| formula | space group | method | remark | formation energy from the elements [eV/atom] |
|---|---|---|---|---|
| strontium titanium manganese selenide (Sr2TiMnSe6) | #225 | LDA | - | -1.1 |
| Mn-Co compound MnCo2 | #164 | LAK | doubtful: it includes the strain energy of another functional's geometry | 0.9 |
| PtGeSeTe | #123 | SCAN | doubtful: it includes the strain energy of another functional's geometry | -0.1 |
| scandium nickel telluride (Sc6NiTe2) | #189 | PBE | doubtful: it includes the strain energy of another functional's geometry | -0.7 |
| titanium tantalum oxide (TiTaO4) | #115 | PBEsol | doubtful: it includes the strain energy of another functional's geometry | -2.8 |
| K2CaH2Br2 | #123 | PBE+D3(BJ) | - | -1.3 |
| strontium hafnium tin oxide (Sr3HfSnO7) | #107 | rSCAN | doubtful: it includes the strain energy of another functional's geometry | -3.1 |
| NbMoS2Se2 | #160 | rev-vdW-DF2 | - | -0.9 |
| Zr2Si3CGe4 | R3m | PET-MAD-S 1.6 (machine-learned potential) | - | 0.2 |
| tantalum niobium nitride (TaNbN2) | #12 | MACE-MPA-0 (machine-learned potential) | - | -1.0 |
| titanium tin nitride (TiSn5N8) | #216 | PET-OMAD-S (machine-learned potential) | - | -0.2 |
| In6TeO12 | #148 | PBEsol | - | -1.6 |